the aqueous conversion of [Ni(C6H8N3O2)(H2O)3]⁺ (octahedral, triplet, ligand bound by 1 amine N, 1 carboxyl O and 1 ring N, protonated at ring N) to [Ni(C6H8N3O2)(H2O)2]⁺ (square pyramidal, triplet, ligand bound by 1 amine N, 1 carboxyl O and 1 ring N, protonated at ring N), balanced by liquid water; ligand, in any protonation state: L-histidinate | PBE0-D3(BJ)/SMD//B3LYP-D4 with no outer waters (remark: not checked against measurements) | standard Gibbs free energy change at 25 °C: 18.7 kJ/mol
the aqueous conversion of [Ti(OH)3(H2O)3] (octahedral, doublet) to [Ti(OH)3(H2O)] (tetrahedral, doublet), balanced by liquid water | ωB97M-V/SMD//B3LYP-D4 with no outer waters (remark: not checked against measurements) | standard Gibbs free energy change at 25 °C: 20.3 kJ/mol
aqueous conversion of [Ti(PO4)(OH)3(H2O)]²⁻ (distorted octahedral, singlet, ligand bound by 2 phosphoryl O) to [Ti(PO4)(OH)3]²⁻ (trigonal bipyramidal, singlet, ligand bound by 2 phosphoryl O), balanced by liquid water; ligand, in any protonation state: phosphate | ωB97M-V/SMD//B3LYP-D4 with no outer waters (remark: not checked against measurements) | standard Gibbs free energy change at 25 °C: -1.7 kJ/mol
aqueous conversion of C10H17N2O8⁺ (singlet, protonated at amine N ×2 and carboxyl O ×3) to C10H17N2O8⁺ (singlet, protonated at amine N and carboxyl O ×4), ligand, in any protonation state: ethylenediaminetetraacetate | LC-ωPBE-D3(BJ)/SMD//B3LYP-D4 with no outer waters (remark: not checked against measurements) | standard Gibbs free energy change at 25 °C: -0.8 kJ/mol